First-principles data

## HP-potassium triborate, conduction-band electrons
HSE06 + spin-orbit coupling results
highest power factor over relaxation time (300 K): 3.3 ×10¹⁰ W/(m K² s)
highest power factor over relaxation time (600 K): 9.2 ×10¹⁰ W/(m K² s)
highest power factor over relaxation time (900 K): 16 ×10¹⁰ W/(m K² s)